Calculated properties

When CH3C(O)CHC(CH2)O loss from adsorbed Ru(CH3C(O)CHC(CH2)O)(acac)2 to give Ru(acac)2* + CH3C(O)CHC(CH2)O* on Ru(10-11) (acac: acetylacetonate) is calculated with harmonic transition-state theory on RPBE//rev-vdW-DF2 (remark: close to its periodic image, so may depend on the cell's size), the log10 of the forward rate coefficient in s⁻¹ at 200 °C is 4.0, the log10 of the forward rate coefficient in s⁻¹ at 300 °C is 5.7 and the log10 of the forward rate coefficient in s⁻¹ at 400 °C is 7.0.
We ran harmonic transition-state theory on rev-vdW-DF2 on Si2H6(ads) → SiH3SiH2(ads) + H(ads) on C54 TiSi2(111) (Si termination, C6H6 precoverage 1.7 nm⁻²) (slab area 1.82 × 10⁻¹⁴ cm² per cell) (remark: this method missed its lab check on clean surfaces' barriers; an adsorbed state may be short-lived; it may split as it lands) and found that its log10 of the forward rate coefficient in s⁻¹ at 200 °C is 11.2, its log10 of the forward rate coefficient in s⁻¹ at 300 °C is 11.5 and its log10 of the forward rate coefficient in s⁻¹ at 400 °C is 11.6.
We ran harmonic transition-state theory on r2SCAN+rVV10//rev-vdW-DF2 on splitting of Rh(CH2CHCH2)3* into Rh(CH2CHCH2)2* and CH2CHCH2* on the (211) face of rhodium with preadsorbed oxygen at 7.9 × 10¹⁴ cm⁻² (slab area 1.78 × 10⁻¹⁴ cm² per cell) (remark: the same calculation in rev-vdW-DF2 missed its lab check on clean surfaces' barriers; the slab's lower magnetic state isn't used; may be too fast, as any rise to the separated fragments isn't counted) and found that its log10 of the forward rate coefficient in s⁻¹ at 200 °C is 10.5, its log10 of the forward rate coefficient in s⁻¹ at 300 °C is 11.1, its log10 of the forward rate coefficient in s⁻¹ at 400 °C is 11.5 and its log10(reaction probability per collision from the gas) at 300 °C, site blocking by the layer ignored is 0.0.
We ran harmonic transition-state theory on RPBE//rev-vdW-DF2 on the reaction Si3H8* → SiH3SiH2* + SiH3* on Ni-terminated δ-Ni2Si(100) (axes b < a < c) precovered with 5.7 CO per nm² (slab area 1.05 × 10⁻¹⁴ cm² per cell) (remark: the layer rearranges into a higher form than its reference, and a lower one may exist; it may split as it lands; the barrier may be too high, as the path starts above the reactants' lowest state) and found that its log10 of the forward rate coefficient in s⁻¹ at 200 °C is -3.3, its log10 of the forward rate coefficient in s⁻¹ at 300 °C is -0.7 and its log10 of the forward rate coefficient in s⁻¹ at 400 °C is 1.1.